First-principles data

LC-ωPBE-D3(BJ)/SMD//B3LYP-D4 predicts that the aqueous reaction H2O2 + Ge(SiH3)(OSiH3)3 → H2O + Ge(OSiH3)4 (undissociated molecules at 1 mol/L in pure water, no explicit solvent) (remark: checked against only a few measurements) has a Gibbs energy of reaction at 25 °C of -429.0 kJ/mol.
PBE0-D3(BJ)//ωB97X-D3(BJ) predicts that the reactant-side complex (gas-phase ligand exchange, SiHCl3 + AlCl3 → SiCl4 + AlHCl2) (S = 0) (remark: not checked against measurements) has an enthalpy at 298 K relative to the separated reactants of -38.7 kJ/mol.
r2SCAN-D4//ωB97X-D3(BJ) predicts that the dissociation of GeFCl into GeF and Cl in the gas phase (remark: not checked against measurements) has a bond dissociation energy at 0 K of 4.28 eV.
HSE06 on r2SCAN geometries predicts that an In atom (bonded to 5 O; 2.71 Å from the defect) at an O vacancy holding two H (charge +2; as one H on metal and a hydroxyl; the missing O was bonded to 2 In, 1 Ga and 1 Zn; nearest metals Ga at 1.7 Å, Zn at 2.2 Å, In at 2.3 Å, In at 2.3 Å and In at 3.7 Å) in a-InGaZnO4 obtained at a quenching rate of 270 K ps⁻¹ (remark: such values missed their lab check, which had only other elements; a learned potential made the glass) has a quadrupole coupling C_Q of ¹¹⁵In of -361 MHz.
r2SCAN+rVV10 gives the etch step (*Si)2GeCl2 + Cl(g) → (*Si)GeCl3 + *Si• (Cl• breaking the Ge-Si back bond, from the Ge side; once the site has reacted with 1 Cl2) on Si0.5Ge0.5(100)-2×1 capped with one Cl per dimer atom (initial Ge site coordination: 2 Cl at 2.14/2.24 Å + 2 Si at 2.37/2.46 Å, A_cell = 1.22 nm²) (remark: this method missed its lab check on barriers; includes the strain of a crowded layer; its electronic state is in doubt; one random arrangement of the alloy; semilocal DFT tends to lower or remove radicals' barriers; the etchant has already bound at the start; the path was followed in a higher electronic state; the saddle may be that of another motion) an activation barrier (from the start of the path) of 0.10 eV.
r²SCAN predicts that C2/m β-Ga2O3 with 2.5% Ce substitution on the Ga sublattice (9.5×10²⁰ dopants/cm³) (periodic array of neutral dopants, site beside 6 O, at the undoped r2SCAN lattice, site symmetry m) (remark: not checked against measurements) has a mean nearest-neighbor distance of Ce of 2.295 Å, a shortest nearest-neighbor distance of Ce of 2.203 Å, a longest nearest-neighbor distance of Ce of 2.389 Å, a displacement of Ce from the lattice site of 0.27 Å, a magnetic moment per dopant of 0.81 μB and a mean nearest-neighbor distance of the replaced atom in the undoped host of 1.998 Å.
a collision-limit estimate on PBE0-D3(BJ) predicts that the gas-phase reaction Pt(C5Me5)2 → Pt(C5Me5) + C5Me5 (remark: not checked against measurements) has a log10 of an upper bound on the high-pressure rate constant in s⁻¹ (200 °C) of -13.2, a log10 of an upper bound on the high-pressure rate constant in s⁻¹ (300 °C) of -7.1 and a log10 of an upper bound on the high-pressure rate constant in s⁻¹ (400 °C) of -2.8.
r2SCAN with semicore states predicts that a Ga atom (bonded to 5 O at 1.84 to 2.09 Å) in amorphous 1:3:2 indium-gallium-zinc oxide (pristine structure from quench run 7) (remark: such values missed their lab check; a learned potential made the glass; the sign means little, as η is near 1) has a quadrupole coupling C_Q of ⁷¹Ga of 17.6 MHz.
B3LYP-D4/C-PCM with no outer waters gives the [Au(NO3)(H2O)3]2+ cation in aqueous media (square planar, singlet, ligand bound by 1 O; ligand, in any protonation state: nitrate) a bond length from Au to the ligand's O of 1.979 Å, a shortest bond length from Au to water of 2.019 Å and a longest bond length from Au to water of 2.041 Å.
r2SCAN+rVV10 gives the etch step (*Si)GeH(OH)2 + HCl(g) → *SiH + GeHCl(OH)2(g) (HCl breaking the last Ge-Si back bond) on H-terminated Si(111) (one H per surface Si atom) (A_cell = 1.15 nm²) a length of the new Si-H bond in the product of 1.50 Å.
B2GP-PLYP-D3(BJ)//ωB97X-D3(BJ) predicts that gaseous SiMe(OEt) (name: ethoxo(methyl)silicon) (remark: not checked against measurements; more diffuse functions might bind the anion more; the ion is at best metastable) has an adiabatic electron affinity of 0.05 eV and an anion vertical detachment energy of 0.18 eV.
LC-ωPBE-D3(BJ)/SMD//B3LYP-D4 predicts that the solution-phase reaction SiF2(OSiH3)2 + H2O2 → SiF2(OOH)(OSiH3) + SiH3(OH) (solvent: water) (in pure water, 1 M undissociated molecules, continuum solvation only) (remark: checked against only a few measurements) has a Gibbs energy of reaction at 25 °C of 47.5 kJ/mol.
PBEsol (partly with r2SCAN force constants) + T-matrix and Boltzmann transport gives the point defect Zr_Ga in GaN (q = +1, without phonon-carrier scattering, orientational average) (remark: the same calculation in r2SCAN missed its lab check on dopants that give free carriers; the defect's scattering is probably a little low; from a small supercell, whose images affect the defect strongly) a threshold defect concentration (lowering the lattice thermal conductivity at 300 K by 10%) of 1.6e+19 cm⁻³ and a threshold defect concentration (lowering the lattice thermal conductivity at 300 K by 50%) of 2.1e+20 cm⁻³.
transition-state theory on ωB97M-V//r2SCAN+rVV10 gives the reaction O-H* + HfCpCl3 → O-HfCl3* + CpH (HfCpCl3 = trichloro(cyclopentadienyl)hafnium) at a full inhibitor layer of bis(dimethylamino)dimethylsilane (bound by SiMe2(NMe2)2 + H* → SiC4H12N* + C2H7N; 2.1 per nm²) on amorphous SiO2 with 4.1 OH/nm² (at a gas pressure of 10 Pa, in a 1.45 nm² simulation cell) (remark: not checked against measurements; an unconfirmed saddle; one patch of a glass that a learned potential made; the slab has a lower form; with estimated vibrations) a log10 of the rate constant of the reaction from the adsorbed state in s⁻¹ (250 °C) of -7.9.
r2SCAN + transition-state theory with a kT/h prefactor gives Ge_2O≡Ge dangling bond near the Ge(001)/Al2O3 interface (0.3 Å into the Ge from interface 2, the lower (001) face of Ge against Al2O3, total charge +1, reaction: Ge-H + H on an anion → bare Ge + H2) (remark: one path at one site in one model; not checked against measurements) a log10 of the zero-point-corrected forward rate per second (at 125 °C) of -1.5, a log10 of the zero-point-corrected forward rate per second (at 400 °C) of 4.6, a log10 of the zero-point-corrected reverse rate per second (at 125 °C) of 10.7 and a log10 of the zero-point-corrected reverse rate per second (at 400 °C) of 11.8.
r²SCAN predicts that hydrogen interstitial near the interface between monoclinic HfO2(001) and amorphous SiO2 (0.5 Å into the amorphous SiO2 from interface 1, bonded to 1 O at charge +1, bonded to 2 Hf at charge -1, Fermi level at the VBM of monoclinic HfO2, against H2 molecules) (remark: one site in one model; its depth differs with its charge; not checked against measurements) has a formation energy (charge -1) of 4.02 eV.